{"compound": "Cd2SSe", "space_group": "P-1", "system": "Br substituting for S (site 1 of 2), 1 in 9", "method": "PBEsol+D3", "remark": "doubtful: it includes the strain energy of another functional's geometry", "energy of substitution [eV]": -0.6}
{"compound": "NaCl-type tin(II) selenide", "system": "thallium at the tin position, on 1 of 16 sublattice sites", "method": "AM05", "remark": "doubtful: it includes the strain energy of another functional's geometry", "energy of substitution [eV]": 0.1}
{"compound": "ScBi2AlO6", "space_group": "P21/c", "system": "Si substituting for Bi, 1 in 8", "method": "PBEsol", "energy of substitution [eV]": -1.6}
{"compound": "FeAl (iron monoaluminide)", "space_group": "Pm-3m", "system": "osmium at the iron position, on 1 of 16 sublattice sites", "method": "TM", "remark": "doubtful: it includes the strain energy of another functional's geometry", "energy of substitution [eV]": 0.0}
{"compound": "In4Ga3P6As", "space_group": "R3m", "system": "boron at the gallium position (site 1 of 3), on 1 of 9 sublattice sites", "method": "r2SCAN+rVV10", "energy of substitution [eV]": 2.1}
{"compound": "chalcopyrite copper aluminium diselenide", "system": "boron at the copper position, on 1 of 8 sublattice sites", "method": "r2SCAN+rVV10", "remark": "doubtful: it includes the strain energy of another functional's geometry", "energy of substitution [eV]": 4.5}
{"compound": "Ca2PtAuN", "space_group": "P4/mmm", "system": "phosphorus at the nitrogen position, on 1 of 8 sublattice sites", "method": "PET-MAD-S 1.6 (machine-learned potential)", "energy of substitution [eV]": 0.4}
{"compound": "Sn5Ge7", "space_group": "P3m1", "system": "bismuth at the germanium position (site 1 of 7), on 1 of 21 sublattice sites", "method": "MS1", "remark": "doubtful: it includes the strain energy of another functional's geometry", "energy of substitution [eV]": 0.5}
{"compound": "W2GeSi3", "space_group": "P21/m", "system": "aluminum at the germanium position, on 1 of 4 sublattice sites", "method": "HSE06", "remark": "doubtful: it includes the strain energy of another functional's geometry", "energy of substitution [eV]": -0.6}
{"compound": "wurtzite indium(III) arsenide", "space_group": "P63mc", "system": "silicon at the indium position, on 1 of 18 sublattice sites", "method": "LDA", "remark": "doubtful: it includes the strain energy of another functional's geometry", "energy of substitution [eV]": 1.0}
{"compound": "BaCu3O4", "space_group": "Cmmm", "system": "selenium at the copper position (site 2 of 2), on 1 of 12 sublattice sites", "method": "vdW-DF-cx", "remark": "doubtful: it includes the strain energy of another functional's geometry", "energy of substitution [eV]": 1.1}
{"compound": "Zr7C2N5", "space_group": "P-1", "system": "sulfur at the nitrogen position (site 1 of 3), on 1 of 10 sublattice sites", "method": "PBEsol", "energy of substitution [eV]": 1.8}
{"compound": "Nb2Ni2GeSi", "space_group": "P4mm", "system": "molybdenum at the niobium position (next to 4 Ge, 4 Nb, 4 Ni and 1 Si), on 1 of 8 sublattice sites", "method": "MACE-MPA-0 (machine-learned potential)", "energy of substitution [eV]": 0.9}
{"compound": "Ir3Te8", "space_group": "R-3", "system": "iodine at the tellurium position (4-fold site), on 1 of 32 sublattice sites", "method": "PET-OMAD-S (machine-learned potential)", "energy of substitution [eV]": 1.0}
{"compound": "WSi4C5", "space_group": "R3m", "system": "vanadium at the tungsten position, on 1 of 4 sublattice sites", "method": "PBEsol", "energy of substitution [eV]": -0.9}
{"compound": "Na2AgSbBr6", "space_group": "R3", "system": "S substituting for Br (site 1 of 2), 1 in 24", "method": "HSE06", "remark": "doubtful: it includes the strain energy of another functional's geometry", "energy of substitution [eV]": 2.1}